DFT results

HISS predicts that an H at an O vacancy site in amorphous In Nb oxide with In and Nb in the atomic ratio 5:1 (mean over sites) (remark: a learned potential made the glass; not checked against measurements) has a reaction energy per H of filling the vacancy from H2 gas (negative if favourable) (charge 0 when empty and +1 when filled, Fermi level at the conduction band minimum) of -0.01 eV and a reaction energy per H of filling the vacancy from H2 gas (negative if favourable) (charge +2 when empty and +1 when filled, Fermi level at the conduction band minimum) of -0.48 eV.